First-principles data

formula; space group; case; functional; result
orthorhombic Sc2GaP; Cmcm, orthorhombic; -; DFT-PBEsol; ΘD (elastic) 433.9 K
rhombohedral rubidium hexachlorozirconate; R-3, rhombohedral; -; r2SCAN+D3(BJ)-ATM; computed electronic band gap 3.98 eV
trigonal GaSnO3; P-31m, trigonal; -; DFT-PBEsol; "lowest q = 0 optical phonon frequency ν_opt (minus sign if imaginary) 107.2 1/cm; ε∞ (isotropic average) 4.402; Tr(κL)/3 at 300 K 26.13 W/(m·K); lattice thermal conductivity perpendicular to the c axis at 300 K 31.88 W/(m·K); average lattice thermal conductivity of the isotopically pure crystal at 300 K 26.84 W/(m·K); direction-averaged n(0) 2.098"
RbLiSnCl6; P312; +1.6% biaxial strain in the (0001) plane; DFT-r2SCAN; computed smallest valence-to-conduction band gap at the same k-point 3.589 eV